Simulation summary

According to r²SCAN ΔSCF on r²SCAN+rVV10 geometries, a Hf atom (in C7H11HfN; bonded to N and 5 C, and to 3 O of the surface) of the adsorbed product of the step O-H* + O-Hf(C5H5)(NMe2)2* → (O)2Hf(C5H5)(NMe2)* + HNMe2 (earlier: HfCp(NMe2)3 binds at O-H and loses NMe2 as HNMe2) on amorphous HfO2 surface with OH at an areal density of 6.7 nm⁻² (coverage 0.84 per nm²) (remark: its lab check passed, but had no case like this; one small patch, and a learned potential made the glass; its calibration, in a metal, may not carry over; the product may have lower forms; less sure for a transition metal in a compound) has a binding energy Eb of the hafnium 4f7/2 level with respect to the vacuum level of the surface without adsorbates (calibrated to one measured line) of 20.58 eV.